Calculated properties

ordered Hg0.2Zn0.8Se0.2Te0.8 [R3m, rhombohedral], (11-20)-oriented surface, 6.4 Å film by HSE06 → electron affinity 3.5 eV
CaMgIn [Pnma, orthorhombic], (001)-oriented surface, 4.4 Å film by r²SCAN+SOC → work function 3.0 eV
ordered In0.5Ga0.5As0.25Sb0.75 [Amm2, orthorhombic], Ga-site Sn (Sn_Ga) (next to 4 Sb), 25% Sn by r2SCAN → calculated gap between filled and empty levels 0.000 eV
B4AlSbP2As2 [Imm2, orthorhombic] by PET-MAD-S 1.6 (machine-learned potential) → transverse speed of sound in a polycrystal 4.484 km/s, elastic Debye temperature 597.1 K